Calculated properties

Within r2SCAN+rVV10, Ag3Sn(001) [Pmmn]/BaHCl(001) [P4/nmm] (remark: this method failed a lab check: work of separation) is found to have an ideal work of separation (W_sep) of 0.33 J m-2. Within r²SCAN, WC on AlGaN2(10-10) is found to have an interfacial energy per unit area (γ_int) of 3.43 J m-2. Sb substituting for Si at the Er3Si5(0001)/Si(111) interface (areal density 1.3 × 10¹⁴ cm⁻²) was studied in HSE (remark: a lone dopant may differ; an idealized interface; the same calculation in r2SCAN failed its lab check), where its n-type SBH equals 0.11 eV and its Schottky barrier height for holes equals 1.04 eV. a ZrS3/phosphorene van der Waals heterostructure was studied in r2SCAN+rVV10 with HSE06 band edges, where its Ec(ZrS3) - Ec(phosphorene) equals -0.788 eV. a crystalline Hf3NbN4/a-HfSiO4 stack was studied in r²SCAN (remark: a learned potential made the glass), where its work function of the metal surface exposed by separating the interface equals 4.587 eV and its unrelaxed Wad equals 0.865 J m-2. Pm-3m ErMg(100) on P-4m2 InGaAs2(001) [zincblende (100)] was studied in r2SCAN+rVV10 with HSE06 band edges (remark: this method failed a lab check: a barrier's change between two metals on one substrate; 4f levels left out), where its barrier height ΦBn equals 0.04 eV and its barrier height ΦBp equals 0.52 eV. a SnO2(110) [P42/mnm]/Ca4Sb2O(001) [I4/mmm] junction was studied in r2SCAN+rVV10 with HSE06 band edges, where its Ev(SnO2) - Ev(Ca4Sb2O) equals -3.50 eV and its Ec(SnO2) - Ec(Ca4Sb2O) equals -2.01 eV. Within r²SCAN, Ag on InAlP2(110) is found to have an interfacial energy per unit area (γ_int) of 0.81 J m-2. Within a dielectric-dependent hybrid with spin–orbit coupling, a β-Ga1.75Al0.25O3/β-Ga0.75Al1.25O3 heterostructure on β-Ga0.75Al1.25O3(010) (remark: this method failed a lab check: barrier for holes) is found to have an Ev(β-Ga1.75Al0.25O3) - Ev(β-Ga0.75Al1.25O3) of 0.116 eV. a Cu(111)/YF3(001) (β-YF3 type) stack was studied in r2SCAN+rVV10 with HSE06 band edges, where its barrier height ΦBn equals 4.18 eV. Within r2SCAN+rVV10, an AlAs(110) [F-43m]/CuAlSe2(110) [I-42d] junction is found to have an Ev(AlAs) - Ev(CuAlSe2) of -0.18 eV. Within r²SCAN, a-BO0.91N0.39/GaN (remark: a learned potential made the glass) is found to have a volumetric mass density of the gate dielectric of 1.680 g/cm^3 and a gate dielectric optical permittivity ε_opt of 2.305. Ti3AlN(100) [Pm-3m]/CuMnAs(001) [P4/nmm] was studied in r2SCAN+rVV10, where its ideal work of separation (W_sep) equals 3.15 J m-2, its shortest film–substrate distance equals 2.41 Å and its work function difference (Ti3AlN minus CuMnAs) equals -0.77 eV. Within r2SCAN with HSE06 band edges, Cd on GaN(000-1) (remark: this method failed its lab check) is found to have a barrier height ΦBn of 2.12 eV and a barrier height ΦBp of 1.03 eV. Within r2SCAN+rVV10 with HSE06 band edges, a ScPO4(100) [I41/amd]/CuScO2(10-10) [P63/mmc] junction is found to have an Ev(ScPO4) - Ev(CuScO2) of -4.03 eV and an Ec(ScPO4) - Ec(CuScO2) of -0.97 eV. a Ru(0001)/LaScO3(100) (orthorhombic perovskite type) stack was studied in r2SCAN+rVV10 with HSE06 band edges, where its barrier height ΦBn equals 2.43 eV.